First-principles data

Task: estimate the r2SCAN meta-GGA result for Mn2Pd5Au5 (C2/m).
Answer: Fermi-level density of states g(EF) in the presence of SOC 0.30 per eV per atom

Task: estimate the r2SCAN meta-GGA result for Ca2Ir2InGe3 (Cm).
Answer: Fermi-level density of states g(EF) in the presence of SOC 0.38 per eV per atom

Q: What does r2SCAN meta-GGA give for Hf2CuAs3 (P-4m2)?
A: The Fermi-level density of states g(EF) in the presence of SOC is 0.32 per eV per atom.

Q: What does r2SCAN meta-GGA give for Mg3Rh2AuIn3 (P-62m)?
A: The Fermi-level density of states g(EF) in the presence of SOC is 0.42 per eV per atom.

Q: What does r2SCAN meta-GGA give for ordered Ni3Sn0.25Ge0.75 (P4/mmm)?
A: The Fermi-level density of states g(EF) in the presence of SOC is 0.46 per eV per atom.

Task: estimate the r²SCAN+rVV10 result for PaHICl (R3m).
Answer: Fermi-level density of states g(EF) in the presence of SOC 0.05 per eV per atom

Q: What does r2SCAN meta-GGA give for HfZrNi (Fddd)?
A: The Fermi-level density of states g(EF) in the presence of SOC is 0.98 per eV per atom and the cohesive energy with SOC is 5.71 eV per atom.

Q: What does r2SCAN meta-GGA give for SrIr4Ga6 (P-6m2)?
A: The Fermi-level density of states g(EF) in the presence of SOC is 0.30 per eV per atom.